Crystal; Symmetry; System; Method; Result
monoclinic Ba6Si; P21/m; -; r²SCAN; "density 3.66 g/cm³; cohesive energy 2.59 eV/atom; states at Fermi level 0.68 per eV per atom"
orthorhombic CsBiMn4Te3; Amm2; (111) slab; r²SCAN; surface energy 0.40 J/m²
monoclinic Ag3V4O12; C2; -; a learned potential, on a structure that the potential relaxed and DFT didn't; "volume by a learned potential, on a structure that it relaxed and DFT didn't 14.10 Å³ per atom; formation energy by a learned potential, on a structure that it relaxed and DFT didn't -1.736 eV per atom; energy above rivals by a learned potential, on a structure that it relaxed and DFT didn't 66 meV per atom"
AgBi2SbO6; P-1; -; r²SCAN+rVV10; computed least direct gap 2.46 eV